According to r²SCAN, Fe substituting for Ni in Co3Ni2Si10 (P-1) (1 in 4) has an electronic density of states near the Fermi level (within about 0.4 eV) of 0.271 states/eV per atom.
According to GGA-PBEsol, Li4Mg3Bi (Im-3m) has an electronic density of states near the Fermi level (within about 0.4 eV) of 0.314 states/eV per atom, a GH of 21.75 GPa, a Young's modulus E in the Hill approximation of 52.34 GPa, a frequency of the highest optical mode at Γ in the computed cell of 352.4 cm^-1, a Voigt-Reuss-Hill Poisson ratio ν_VRH of 0.203 and a polycrystalline longitudinal sound velocity of 4.275 km s⁻¹.
According to RPBE, neutral interstitial H in face-centered cubic Ru (27-site supercell) has an electronic density of states near the Fermi level (within about 0.4 eV) of 1.002 states/eV per atom.
At the DFT-LDA level, a Bi substitutional on Mo (site 1 of 2) in WMo2ReS8 (Pmm2) (1-in-4 replacement) shows an electronic density of states near the Fermi level (within about 0.4 eV) of 0.138 states/eV per atom.
At the WC level, a neutral O vacancy (site 1 of 3) in Ta3VO8 (Cmmm) (24-site supercell) shows an electronic density of states near the Fermi level (within about 0.4 eV) of 0.349 states/eV per atom, a spin polarization near EF of 35.81 %, a total spin moment per cell of 5.704 μB and a maximum site-projected spin moment of 2.215 μB.
At the DFT-LDA level, K substituting for Ba in trigonal BaSi2 (P-3m1) (1 in 9) shows an electronic density of states near the Fermi level (within about 0.4 eV) of 0.339 states/eV per atom.
According to PBE+D3(BJ), Ag12AlSiSb2 (Fmm2) has an electronic density of states near the Fermi level (within about 0.4 eV) of 0.259 states/eV per atom.
At the GGA-PBEsol level, Ba2FeNbO6 (P4/mmm) (remark: not the ground state) shows an electronic density of states near the Fermi level (within about 0.4 eV) of 0.209 states/eV per atom, a spin polarization near EF of -35.48 % and a maximum site-projected spin moment of 3.294 μB.
According to GGA-PBEsol, a neutral Al vacancy (site 1 of 4) in CoAl7 (P-6m2) (32-atom cell) has an electronic density of states near the Fermi level (within about 0.4 eV) of 0.527 states/eV per atom, a spin polarization near EF of -8.97 % and a maximum site-projected spin moment of 0.730 μB.
According to AM05, InBi (P4/nmm) has an electronic density of states near the Fermi level (within about 0.4 eV) of 0.329 states/eV per atom.
At the GGA-PBEsol level, a Cd substitutional on Bi in BiRuO3 (R3c) (1-in-6 replacement) shows an electronic density of states near the Fermi level (within about 0.4 eV) of 0.624 states/eV per atom.
At the GGA-PBEsol level, a Sb substitutional on Si in MnP-type PtSi (x_Sb = 12.5%) shows an electronic density of states near the Fermi level (within about 0.4 eV) of 0.288 states/eV per atom.
According to PBE+D3(BJ), a neutral Si antisite on the Ge site in Si4GeC3 (P-43m) (32-site supercell) has an electronic density of states near the Fermi level (within about 0.4 eV) of 0.100 states/eV per atom.
According to GFN1-xTB (tight binding), a neutral native Zr interstitial in ZrSSe (P63mc) (24-site supercell) (remark: doubtful: it relaxed to a cell whose proportions differ from the given one's by over 8%) has an electronic density of states near the Fermi level (within about 0.4 eV) of 0.824 states/eV per atom.
According to r²SCAN, L12 Pd3Fe (Pm-3m) has an electronic density of states near the Fermi level (within about 0.4 eV) of 0.761 states/eV per atom, a spin polarization near EF of -44.04 % and a maximum site-projected spin moment of 3.512 μB. Measurements on Pd3Fe (Pm-3m) find an ordered moment of 2.7 μB (Cu3Au type, for Fe).
According to GGA-PBEsol, a substitutional Zr dopant in Hf (Cmcm) (12.5% Zr doping, +0.75% biaxial strain in the (10-10) plane) has an electronic density of states near the Fermi level (within about 0.4 eV) of 0.918 states/eV per atom.
At the rVV10 level, a neutral Ti vacancy in TiGa3 (Pm-3m) (32-atom cell) shows an electronic density of states near the Fermi level (within about 0.4 eV) of 0.458 states/eV per atom.
At the GGA-PBE level, Ru7Au (Pmm2) (far pair) shows an electronic density of states near the Fermi level (within about 0.4 eV) of 1.030 states/eV per atom.
At the GGA-PBE level, CuInF4 (Cmmm) (remark: doubtful) shows an electronic density of states near the Fermi level (within about 0.4 eV) of 0.246 states/eV per atom and a spin polarization near EF of -50.13 %.
According to GGA-PBE, a Cl substitutional on Se in MoNbS2Se2 (P-6m2) (x_Cl = 25%) has an electronic density of states near the Fermi level (within about 0.4 eV) of 0.602 states/eV per atom.
According to GGA-PBE, a neutral Pt vacancy in PtPdGeSi (Pmc21) (32-site supercell) has an electronic density of states near the Fermi level (within about 0.4 eV) of 0.278 states/eV per atom.
According to GGA-PBEsol, Si5C (I-4m2) has an electronic density of states near the Fermi level (within about 0.4 eV) of 0.099 states/eV per atom.
According to r²SCAN+D3(BJ), MgSnAs2 (R3m) has an electronic density of states near the Fermi level (within about 0.4 eV) of 0.071 states/eV per atom.
According to GGA-PBEsol, a neutral P vacancy in B3N2P (P3m1) (24-atom cell) has an electronic density of states near the Fermi level (within about 0.4 eV) of 0.136 states/eV per atom.